PBEsol run on tetragonal TaVO5 (#107) finished: formation energy = -2.45 eV/atom
LDA run on monoclinic Sn2Ge2SeTe3 (#6) (remark: doubtful: it includes the strain energy of another functional's geometry) finished: formation energy = -0.15 eV/atom
PBEsol run on orthorhombic Ba2Si3Ge (#20) finished: formation energy = -0.42 eV/atom
LDA run on trigonal Li2F (#164) (remark: doubtful: it includes the strain energy of another functional's geometry) finished: formation energy = -2.00 eV/atom
WC run on cubic NaAgO (#216) finished: formation energy = -0.57 eV/atom
RPBE run on tetragonal LaBiAl2O6 (#125) (remark: doubtful: it includes the strain energy of another functional's geometry) finished: formation energy = -2.46 eV/atom
AM05 run on orthorhombic CdMg3S2Se2 (#35) finished: formation energy = -1.12 eV/atom
LDA run on rhombohedral KNbSe3 (#160) finished: formation energy = -0.79 eV/atom
PBE+D3(BJ) run on orthorhombic tridymite (SiO2) (C2221) (remark: doubtful: it includes the strain energy of another functional's geometry) finished: formation energy = -2.59 eV/atom; vs observed: SiO2 (alpha, P3121): formation enthalpy = -910.94 kJ/mol, or -3.1471 eV/atom (298 K)
rev-vdW-DF2 run on monoclinic BiMnS3 (#12) finished: formation energy = -0.47 eV/atom
PBE run on orthorhombic AuFeSe2 (#38) finished: formation energy = 0.22 eV/atom
PBEsol run on hexagonal Ta5N6 (#193) finished: formation energy = -1.33 eV/atom
LDA run on Y3NTe3 (P-62m) (remark: doubtful: it includes the strain energy of another functional's geometry) finished: formation energy = -1.50 eV/atom
rSCAN run on tetragonal ZrTaIrZn (#99) (remark: doubtful: it includes the strain energy of another functional's geometry) finished: formation energy = -0.35 eV/atom
PET-OMat-S (machine-learned potential) run on tetragonal PtNi3Al4 (#123) finished: formation energy = -0.72 eV/atom
PBE run on DyNi8Ge5 (Pmmn) finished: formation energy = -0.39 eV/atom